Simulation summary

Compound; Symmetry; System; Functional; E_vac − E_CBM [eV]
Ag2GeHgS2Te2(110) surface; #42; 12.0-Å-thick slab; LDA; 4.53
Ag2AsS4Tl(001) surface; #23; 12.1-Å-thick slab; r2SCAN; 4.12